## gaseous C6H5I⁺, doublet, cation of: iodobenzene
ωB97X-D3(BJ) results
C-I bond length: 2.004 Å
shortest C-C bond length: 1.370 Å
longest C-C bond length: 1.423 Å
C-H bond length: 1.083 Å